r2SCAN with the coupling to phonons predicts that TiAlGe (Cmcm) has a Sommerfeld coefficient γ in r2SCAN of 3.56 mJ/(mol K²).